Calculated properties

transition-state theory on PBEsol with r2SCAN+rVV10's prefactor run on single Ag adatom on Ag(111) at +1.5% biaxial strain (remark: not checked against measurements; only a scale, as the barrier is under 3 kT) finished: Γ_hop per path in the easiest direction at 25 °C = 8.3e+10 s⁻¹, Γ_hop per path in the easiest direction at 100 °C = 1.5e+11 s⁻¹, Γ_hop per path in the easiest direction at 250 °C = 2.8e+11 s⁻¹, Γ_hop per path in the easiest direction at 400 °C = 4e+11 s⁻¹
transition-state theory on r2SCAN+rVV10 run on isolated Co adatom on Ta(110) under 1.5% biaxial tensile strain (remark: not checked against measurements; functionals disagree on its spin) finished: Γ_hop per path in the easiest direction at 25 °C = 8200 s⁻¹, Γ_hop per path in the easiest direction at 100 °C = 420000 s⁻¹, Γ_hop per path in the easiest direction at 250 °C = 3.7e+07 s⁻¹, Γ_hop per path in the easiest direction at 400 °C = 4.4e+08 s⁻¹
transition-state theory on RPBE with r2SCAN+rVV10's prefactor run on isolated Mn adatom on Cu(111) under 1.5% biaxial tensile strain (remark: not checked against measurements; only a scale, as the barrier is under 3 kT) finished: Γ_hop per path in the easiest direction at 25 °C = 5.2e+11 s⁻¹, Γ_hop per path in the easiest direction at 100 °C = 6.5e+11 s⁻¹, Γ_hop per path in the easiest direction at 250 °C = 8.4e+11 s⁻¹, Γ_hop per path in the easiest direction at 400 °C = 9.7e+11 s⁻¹
transition-state theory on r2SCAN+rVV10 run on single Ge adatom supported on a WSe2 monolayer sheet (remark: this method missed its lab check on barriers) finished: Γ_hop per path in the easiest direction at 25 °C = 270000 s⁻¹, Γ_hop per path in the easiest direction at 100 °C = 5.1e+06 s⁻¹, Γ_hop per path in the easiest direction at 250 °C = 1.4e+08 s⁻¹, Γ_hop per path in the easiest direction at 400 °C = 9.3e+08 s⁻¹
transition-state theory on PBEsol with r2SCAN+rVV10's prefactor run on single Ni atom adsorbed on Au(111) (remark: the same calculation in r2SCAN+rVV10 missed its lab check on barriers; only a scale, as the barrier is under 3 kT) finished: Γ_hop per path in the easiest direction at 400 °C = 2.2e+11 s⁻¹
transition-state theory on RPBE with r2SCAN+rVV10's prefactor run on a single Al adatom on Rh(100) (remark: the same calculation in r2SCAN+rVV10 missed its lab check on barriers) finished: Γ_hop per path in the easiest direction at 25 °C = 0.0019 s⁻¹, Γ_hop per path in the easiest direction at 100 °C = 2.6 s⁻¹, Γ_hop per path in the easiest direction at 250 °C = 9900 s⁻¹, Γ_hop per path in the easiest direction at 400 °C = 950000 s⁻¹
transition-state theory on r2SCAN+rVV10 run on single Ir adatom supported on a MoSe2 monolayer sheet (remark: this method missed its lab check on barriers) finished: Γ_hop per path in the easiest direction at 25 °C = 1.1e-07 s⁻¹, Γ_hop per path in the easiest direction at 100 °C = 0.0011 s⁻¹, Γ_hop per path in the easiest direction at 250 °C = 39 s⁻¹, Γ_hop per path in the easiest direction at 400 °C = 13000 s⁻¹
transition-state theory on r2SCAN+rVV10 with PBEsol's prefactor run on single Re atom adsorbed on Hf(0001) (remark: this method missed its lab check on barriers; the program warned about an electronic state; the slab's magnetism may be an artefact) finished: Γ_hop per path in the easiest direction at 25 °C = 5.7e+09 s⁻¹, Γ_hop per path in the easiest direction at 100 °C = 2e+10 s⁻¹, Γ_hop per path in the easiest direction at 250 °C = 7.9e+10 s⁻¹